Compound & Space group & measured & Functional & Remark & Formation enthalpy [eV/atom] \\
\hline
PbSi$_{3}$C$_{2}$Ge$_{2}$ & Pm, #6 & - & vdW-DF-cx & doubtful: it includes the strain energy of another functional's geometry & 0.23 \\
AlB$_{2}$N$_{3}$ & Cmcm, #63 & - & DFT-LDA & doubtful: it includes the strain energy of another functional's geometry & -1.17 \\
LaVSe$_{2}$Te$_{2}$ & P$\bar{6}$m2, #187 & - & PBE+D3(BJ) & - & -0.69 \\
NaAsNCl & R3m, #160 & - & r2SCAN+D3(BJ) & doubtful: it includes the strain energy of another functional's geometry & -0.46 \\
InGa$_{2}$N$_{3}$ & P3m1, #156 & - & PET-OMat-S (machine-learned potential) & - & -0.27 \\
Ag$_{2}$In$_{2}$Sb & Cm, #8 & - & AM05 & - & 0.07 \\
MoReSe4 & Cm & - & DFT-LDA & doubtful: it includes the strain energy of another functional's geometry & -0.44 \\
ordered In$_{0.5}$Al$_{0.5}$P$_{0.25}$Sb$_{0.75}$ & P3m1, #156 & - & PET-OMAD-S (machine-learned potential) & - & -0.12 \\
Ge$_{8}$Si$_{7}$C & Cm, #8 & - & PET-OMat-S (machine-learned potential) & - & 0.13 \\
ScGa2AlN4 & P3m1 & - & WC & - & -1.01 \\
2H-GaAs & - & GaAs (F-43m): formation enthalpy -71 kJ/mol (298 K) & RPBE & - & -0.37 \\
AlBN$_{2}$ & P3m1, #156 & - & SCAN & doubtful: it includes the strain energy of another functional's geometry & -1.10 \\
NaAsF$_{4}$ & R$\bar{3}$m, #166 & - & DFT (r2SCAN) & - & -2.32 \\
Ti$_{7}$IrSi$_{8}$ & Pm, #6 & - & MACE-MPA-0 (machine-learned potential) & - & -0.70 \\
LaCr$_{2}$B$_{6}$ & Immm, #71 & - & SevenNet-l3i5 (machine-learned potential) & - & -0.58 \\
ordered Sc$_{0.5}$Al$_{0.5}$N & R$\bar{3}$m, #166 & - & PET-OMat-S (machine-learned potential) & - & -1.54 \\